DFT (r2SCAN) run on MoTi3N5 (#11), without spin polarization finished: mean atomic volume = 9.9 Å³ per atom